Q: What does DFT (LDA) give for VMoN₂ [P3̄m1]?
A: The density of states within about 0.4 eV of the Fermi level is 0.472 states/eV per atom.

Q: What does DFT (LDA) give for FeCoSb₂PS [Pm] (m/n superlattice, m = 1, n = 1)?
A: The density of states within about 0.4 eV of the Fermi level is 0.444 states/eV per atom, the spin polarisation near the Fermi level is -25.16 % and the largest spin moment on one atom is 0.830 μB.

Q: What does DFT (r2SCAN) give for RuOs [P6̄m2] (m/n superlattice, m = 1, n = 1)?
A: The density of states within about 0.4 eV of the Fermi level is 0.683 states/eV per atom, the Drude plasma energy (mean over directions) is 8.608 eV, the Drude plasma energy (in the basal plane) is 8.200 eV, the Drude plasma energy (along c) is 9.372 eV, the resistivity times mean free path, ρλ (mean over directions) is 5.136 10⁻¹⁶ Ω m² and the resistivity times mean free path, ρλ (in the basal plane) is 5.803 10⁻¹⁶ Ω m².

Task: estimate the AM05 result for Hf₂Ti₂CN [I4̄m2] (m/n superlattice, m = 1, n = 1).
Answer: density of states within about 0.4 eV of the Fermi level 0.545 states/eV per atom

Task: estimate the DFT (LDA) result for HfZrNb₂S₈ [P2/m].
Answer: density of states within about 0.4 eV of the Fermi level 0.391 states/eV per atom

Q: What does DFT (LDA) give for fluorite-type NiSi₂?
A: The density of states within about 0.4 eV of the Fermi level is 0.287 states/eV per atom.

Task: estimate the DFT-PBEsol result for AgCuNiSn [Pm].
Answer: density of states within about 0.4 eV of the Fermi level 0.444 states/eV per atom

Task: estimate the DFT (r2SCAN) result for HfNb₂TiSi₈ [Amm2].
Answer: density of states within about 0.4 eV of the Fermi level 0.380 states/eV per atom

Q: What does rVV10 give for Mg3Sb2P4 [P-43m]?
A: The density of states within about 0.4 eV of the Fermi level is 0.245 states/eV per atom.

Task: estimate the vdW-DF-cx result for Mg3Sb2As2P2 [Cmm2] (1 + 1 superlattice).
Answer: density of states within about 0.4 eV of the Fermi level 0.251 states/eV per atom

Task: estimate the r2SCAN+rVV10 result for α-NiS [P63/mmc].
Answer: density of states within about 0.4 eV of the Fermi level 0.716 states/eV per atom

Task: estimate the DFT-PBEsol result for HfZrCr₂C₂N₂ [P3m1] (m/n superlattice, m = 2, n = 2).
Answer: density of states within about 0.4 eV of the Fermi level 0.662 states/eV per atom, spin polarisation near the Fermi level 49.84 % and largest spin moment on one atom 1.468 μB